Crystal, Symmetry, Case, Theory, Result
Hg2SeS, P21/m, -, mTASK, hole conductivity effective mass (directional harmonic mean) 0.794 m₀
La6IrP2Se3, P-1, "Cl substituting for Se (site 2 of 2), 1 in 9", DFT-HSE06, DOS within ~0.4 eV of EF 0.451 states/eV per atom
NbCo4Al, "F-43m, no. 216", -, DFT-r2SCAN, length of lattice vector a 6.689 Å
ScGaAl8N10, C2/m, -, DFT-PBEsol, average volume per atom 8.7 Å³/atom